Simulation summary

## ZrAl in P4/mmm, tetragonal
anisotropic Eliashberg theory in PBEsol results
anisotropic Eliashberg T<sub>c</sub>: 2.1 K

## Li<sub>2</sub>TiF<sub>6</sub> in P4<sub>2</sub>/mnm, tetragonal
r2SCAN+rVV10 results
compression modulus: 61 GPa

## AsTe in Fm-3m
r2SCAN+rVV10 results
formation energy: 0.1 eV per atom

## SrZnAl<sub>3</sub> in I4mm, tetragonal
r2SCAN with the coupling to phonons results
γ (r2SCAN): 3.96 mJ/(mol K²)

## La3Ga in P63/mmc
DFT (PBE) results
current spin polarization P (majority minus minority): 0.0 %

## OsBi<sub>2</sub> in Pnnm, orthorhombic
DFT (r2SCAN) results
theoretical density: 13.89 g/cm3
signed distance to the hull of all other phases (positive above): 385 meV atom⁻¹
cohesive energy (E<sub>coh</sub>): 3.84 eV per atom

## Ca<sub>2</sub>BiCl in R-3m, rhombohedral, gap: own, wavelength: 589, thickness: 500
r2SCAN+rVV10 with independent particles and r2SCAN+rVV10's gap, at long wavelengths results
static refractive index in the independent-particle approximation: 2.72
zero-frequency birefringence at the independent-particle level: 0.056

## Li<sub>2</sub>MgSiS<sub>4</sub> in Pmn2<sub>1</sub>, orthorhombic
r2SCAN's bands fitted to HSE06's (with spin-orbit coupling) results
HSE06 band gap of the underlying bands, including spin–orbit coupling: 4.49 eV